interstitial C near the interfaces of SiO₂ on 4H-SiC(0001) and (000-1) (2.1 Å into the amorphous SiO2 from interface 1, the Si face, (0001), of 4H-SiC against SiO2, bonded to 1 O at charge +2, bonded to 1 H + 1 O + 1 Si at charge -1) was studied in TASK (remark: one site in one model; a metastable level in HSE06; its rebonding leaves an atom further out short of a bond; the defect moves or rebonds away from this site; its depth differs with its charge; the same calculation in HSE06 missed its lab check), where its transition level above valence band of 4H-SiC (+2/+1) equals 1.35 eV.